First-principles data

Task: estimate the r2SCAN+rVV10 result for barium tantalum oxynitride [#26].
Answer: formation energy -2.7 eV per atom

Task: estimate the DFT (r2SCAN) result for LaAu2Cd2 [I4/mmm].
Answer: formation energy -0.6 eV per atom

Task: estimate the DFT (r2SCAN) result for C$_2$CoNaO$_6$ [#148].
Answer: formation energy -1.5 eV per atom

Task: estimate the r2SCAN+rVV10 result for sodium tetrabromoaluminate [#88].
Answer: formation energy -1.4 eV per atom

Q: What does DFT (PBE) give for Mg4AlB [P6/mmm]?
A: The formation energy is 0.3 eV per atom.

Task: estimate the DFT (r2SCAN) result for Ba$_3$CaMoO$_7$ [#11].
Answer: formation energy -2.9 eV per atom

Q: What does DFT (r2SCAN) give for Li2CaC [Pmmn]?
A: The formation energy is 0.3 eV per atom.

Q: What does DFT (r2SCAN) give for spinel CdS$_4$Sc$_2$?
A: The formation energy is -1.8 eV per atom.